silver bismuth telluride (P4/mmm) was studied in DFT-PBEsol, where its N(E) within ~0.4 eV of E_F equals 0.463 states/eV per atom and its energy relative to the R-3m phase equals 106.7 meV atom⁻¹. PtRuF6 (P312) (on the lattice of NiRuF6) was studied in DFT (r2SCAN), where its mean nearest-neighbour distance equals 1.973 angstrom and its average distance from the Pt site to its 6 nearest neighbors equals 2.064 angstrom. PtPdSb4 (Fd-3m) was studied in OFR2 (remark: doubtful: it includes the strain energy of another functional's geometry), where its E_f equals -0.24 eV atom⁻¹. Ga2Al6N4Sb3As (Cm) (+1.5% uniaxial strain along [010]) was studied in optB88-vdW, where its N(E) within ~0.4 eV of E_F equals 0.202 states/eV per atom. TaTiMoPd (P4mm) (+4.5% shear strain between [100] and [001]) was studied in DFT (r2SCAN), where its mean nearest-neighbour distance equals 2.693 angstrom, its minimum first-shell distance around Mo equals 2.676 angstrom and its longest Mo–neighbour distance in the first coordination sphere equals 3.225 angstrom. CrFe3 (Pmmn) was studied in vdW-DF-cx, where its N(E) within ~0.2 eV of E_F equals 1.296 states/eV per atom. Within HSE06+D3, C7H9N (Fdd2) (under 2 GPa pressure) is found to have a computed E_gap of 5.25 eV. Within DFT-PBEsol, K2BaSiSe4 (I-42m) is found to have an electron effective mass m* of 0.27 m₀.